KAgNaIrH6 [F-43m] / LDA (remark: doubtful: it includes the strain energy of another functional's geometry) / E_mix (ref. K2NaIrH6 and Ag2NaIrH6, both Fm-3m) -0.383 meV atom⁻¹